Simulation summary

CaLi [Pm-3m, no. 221] was studied in SevenNet-0 (machine-learned potential), where its bulk modulus equals 14 GPa.

Within PET-OMAD-S (machine-learned potential), SnGe9Si2 [P-4m2, no. 115] is found to have a bulk modulus of 65 GPa.

Within r2SCAN+D3(BJ), ZrPtSSe3 [Pm] is found to have a bulk modulus of 39 GPa.

Experimentally, Nb (Im-3m) has a bulk modulus of 170.2 GPa (300 K). Nb [Im-3m] was studied in DFT-r2SCAN, where its bulk modulus equals 173 GPa.

Within DFT-HSE06, La2Rh3Cd [R-3m] (on the lattice of La2Rh3Zn) is found to have a bulk modulus of 142 GPa.

TlPb2F5 [I4/mmm] (on the lattice of CsPb2F5) was studied in vdW-DF3-opt2, where its bulk modulus equals 25 GPa.

TiGeO4 [I-4, no. 82] was studied in MACE-MPA-0 (machine-learned potential), where its bulk modulus equals 17 GPa.

Within DFT-PBEsol, Ni2Cu7 [P-31m, no. 162] is found to have a bulk modulus of 184 GPa.

Ag2Cu7 [P-31m, no. 162] (on the lattice of Ni2Cu7) was studied in SevenNet-l3i5 (machine-learned potential), where its bulk modulus equals 317 GPa.

Within MACE-MPA-0 (machine-learned potential), TiNi3 [P2_1/m, no. 11] is found to have a bulk modulus of 169 GPa.

Ba2AgNiSb2 [P-6m2, no. 187] was studied in DFT-r2SCAN, where its bulk modulus equals 49 GPa.

Li5PSe [P4/mmm, no. 123] was studied in DFT-PBEsol, where its bulk modulus equals 40 GPa.